Computed values

r2SCAN predicts that Co₈N (#225) has a unscreened plasma energy of free electrons of 3.14 eV, a plasmonic quality −ε1/ε2 at 633 nm of 0.19, a sunlight absorbed by an opaque piece of 37 %, a daylight through a 10 nm film of 19 % and a mean interband ε2 from 800 to 2500 nm of 59.